Formula; Symmetry; Case; Method; Remark; Oxygen-17 quadrupole coupling constant (QCC) [MHz]; Voronoi spin population of the atom [electrons]
α-quartz silicon dioxide; P3_221; P_Si defect, charge 0, spin 1/2, about C2 symmetry, nucleus: O with 2 Si at 1.61 to 1.62 Å, 4.09 Å from the atom with the most spin, mean of 2 alike; r2SCAN on HSE06 geometries; this charge is never the stable one; -4.81; 0.011
monoclinic HfO2; P21/c; Al on Hf's site next to N on O's site, charge +1, spin 1/2, on the O site with 3 Hf at a mean 2.08 Å, about C1 symmetry, nucleus: O with 1 N at 1.37 Å and 2 Hf at 2.06 to 2.18 Å, 1.37 Å from the atom with the most spin; r2SCAN on HSE06 geometries; this charge is never the stable one; -10.8; 0.164